DFT results

Ba1 Ir1 Rh1 Sn2 (P4/nmm), (100) surface, slab thickness = 9.2 Å
functional: SevenNet-0 (machine-learned potential)
surface energy: 0.69 J/m²

Co8 Ga1 (I4/mmm), (001) surface, slab thickness = 5.2 Å
functional: HSE06 hybrid DFT
remark: doubtful: it includes the strain energy of another functional's geometry
surface energy: 1.62 J/m²